Computed values

compound  symmetry  method  remark  net spin moment [μB/atom]
rhombohedral V2O3  -  PW91  -  0.5
PdNi  R-3m, #166  PBEsol  -  0.5
CrTaNb2N4  R-3m, #166  LDA  -  0.3
Ta6Co8Zn15  Fm-3m, #225  PBE  -  0.0
Os4AlGaO8  F-43m, #216  r2SCAN  -  0.2
EuIr2In9  P6/mmm, #191  PBE+U  -  0.6
YFe3Al9  C2/m, #12  PBE  -  0.2
MgMnO2  R-3m  PBEsol  not the ground state  1.2